Computed values

| Compound | Case | Theory | Remark | Length of the shortest adsorbate-to-surface B-Ta bond [Å] | Length of the shortest adsorbate-to-surface Cl-Ta bond [Å] | Largest-magnitude change in B-Cl bond length on adsorption (signed) [Å] |
|---|---|---|---|---|---|---|
| BCl₃/Ta(110), clean surface | molecularly adsorbed at 0.81 per nm² | r²SCAN+rVV10 | at best metastable, as a reacted form is lower in r2SCAN+rVV10 | 2.43 | 2.53 | 0.161 |